compound, system, functional, remark, ⁹¹Zr Fermi contact term A_iso [MHz]
baddeleyite (zirconium oxide), "N–N defect pair (N_O–N_O), charge +1, spin 1/2, on the O site with 3 Zr at a mean 2.09 Å and the O site with 3 Zr at a mean 2.09 Å, about C1 symmetry, nucleus: Zr with 6 O at 2.09 to 2.27 Å and 1 N at 2.22 Å, 3.03 Å from the atom with the most spin", PBEsol on HSE06 geometries, the isotropic part is numerically unsure by about 3 MHz; the isotropic part lacks core polarization, -59.5